Simulation summary

When Ge(SiH3)(OH)2-H + H2O (aqueous Ge-H cleavage, SiGe cluster model) (associative pathway in pure water, 3 extra explicit H2O) is calculated with ωB97M-V/C-PCM//B3LYP-D4 (remark: this method missed its lab check; ωB97M-V's barriers for Ge and SiGe are far above those from measured etch rates), the Gibbs free energy of activation ΔG‡ at 25 °C for the greatest climb from the reactants or any previously reached minimum is 141.1 kJ/mol and the log10 of the Eyring rate constant per bond (s⁻¹) in pure water at 25 °C is -11.9.